{"compound": "Si", "system": "Mn_Si, charge +1, spin 1, about Td symmetry, nucleus: Mn with 4 Si at 2.48 to 2.49 Å, part of the defect and with the most spin", "method": "PBEsol on HSE06 geometries", "remark": "transition-metal guests' couplings missed their lab check; may be spin-contaminated; the orbital term is left out, and may be large", "isotropic ⁵⁵Mn hyperfine coupling a [MHz]": -44.3, "axial ⁵⁵Mn hyperfine coupling b (A∥ = a + 2b) [MHz]": 0.00}
{"compound": "cuprite Cu2O", "system": "F_i, under the most favourable growth conditions for the dopant, Δμ_F = -2.8 eV relative to the elemental phase", "method": "r²SCAN with HSE06 band edges + a polaron self-interaction correction", "remark": "a lower state may be missing; not checked against measurements", "formation energy with Fermi level at valence band top (charge 0) [eV]": 1.28}